Within DFT (r2SCAN), Al3Sc2Si2 (C2/m, No. 12) is found to have an average Bader volume of Sc of 11.5 Å^3, an average Bader volume of Al of 14.9 Å^3 and an average Bader volume of Si of 25.4 Å^3.
Br2CeI4Na3 (C2, No. 5) was studied in r²SCAN+U, where its average Bader volume of Na equals 10.3 Å^3, its average Bader volume of Ce equals 22.0 Å^3, its average Bader volume of I equals 55.9 Å^3 and its average Bader volume of Br equals 45.6 Å^3.
Within DFT (r2SCAN), C2InSc3 (P63/mmc, No. 194) is found to have an average Bader volume of Sc of 10.9 Å^3, an average Bader volume of In of 34.3 Å^3 and an average Bader volume of C of 18.2 Å^3.
Within r²SCAN+rVV10, C6H14N2O2Si (P-1, No. 2) is found to have an average Bader volume of N of 14.8 Å^3, an average Bader volume of H of 7.6 Å^3, an average Bader volume of Si of 4.3 Å^3, an average Bader volume of C of 9.4 Å^3 and an average Bader volume of O of 15.3 Å^3.
Within DFT (r2SCAN), Mg2Ru2Si (P4/mbm, No. 127) is found to have an average Bader volume of Mg of 6.0 Å^3, an average Bader volume of Ru of 26.0 Å^3 and an average Bader volume of Si of 16.1 Å^3.
ORb4Te (Cmcm, No. 63) was studied in r²SCAN+rVV10, where its average Bader volume of Rb equals 30.4 Å^3, its average Bader volume of O equals 21.4 Å^3 and its average Bader volume of Te equals 65.7 Å^3.
Ge2SiZr6 (P-62m, No. 189) was studied in DFT (r2SCAN), where its average Bader volume of Zr equals 17.5 Å^3, its average Bader volume of Ge equals 26.2 Å^3 and its average Bader volume of Si equals 24.0 Å^3.
BaMg6Sn2 (P4/mmm) was studied in DFT (r2SCAN), where its average Bader volume of Ba equals 29.5 Å^3, its average Bader volume of Mg equals 18.3 Å^3 and its average Bader volume of Sn equals 50.3 Å^3.
CoLaNiP2 (I-4m2, No. 119) was studied in DFT (r2SCAN), where its average Bader volume of La equals 20.8 Å^3, its average Bader volume of Co equals 11.4 Å^3, its average Bader volume of Ni equals 11.6 Å^3 and its average Bader volume of P equals 18.4 Å^3.
Within r²SCAN+rVV10, BaAgAs (P63/mmc) is found to have an average Bader volume of Ba of 26.8 Å^3, an average Bader volume of Ag of 24.1 Å^3 and an average Bader volume of As of 31.1 Å^3.
Ag5Al2Au4 (P2/m, No. 10) was studied in DFT (r2SCAN), where its average Bader volume of Ag equals 17.7 Å^3, its average Bader volume of Au equals 22.2 Å^3 and its average Bader volume of Al equals 6.5 Å^3.
Within r²SCAN+rVV10, ordered La3PSe1.5S0.5 (C2/m, No. 12) is found to have an average Bader volume of La of 22.9 Å^3, an average Bader volume of P of 31.7 Å^3, an average Bader volume of Se of 33.3 Å^3 and an average Bader volume of S of 29.0 Å^3.
ordered Cs2.5Li0.5As (P63/mmc, No. 194) was studied in r²SCAN+rVV10, where its average Bader volume of Cs equals 42.6 Å^3, its average Bader volume of Li equals 4.6 Å^3 and its average Bader volume of As equals 58.9 Å^3.
CoMn3Nb2 (R-3m, No. 166) was studied in DFT (r2SCAN), where its average Bader volume of Nb equals 15.5 Å^3, its average Bader volume of Mn equals 12.9 Å^3 and its average Bader volume of Co equals 14.1 Å^3.
Rh5Zr3 (Cmcm, No. 63) was studied in DFT (r2SCAN), where its average Bader volume of Zr equals 12.7 Å^3 and its average Bader volume of Rh equals 18.7 Å^3.
HfTiZn (I4mm, No. 107) was studied in DFT (r2SCAN), where its average Bader volume of Hf equals 20.3 Å^3, its average Bader volume of Ti equals 13.2 Å^3 and its average Bader volume of Zn equals 20.0 Å^3.